Computed values

DFT (r2SCAN) gives a neutral vacancy on the Tl sublattice in TlLiNa2Cl6 (R3, no. 146) (40-atom supercell) a mean outward displacement of first-shell atoms from the defect site of -0.192 angstrom and a largest atomic shift in the host crystal of 0.618 angstrom.